DFT results

crystal	symmetry	functional	net magnetic moment [μB per atom]
MnCoPd	I4mm	GGA-PBEsol	0.00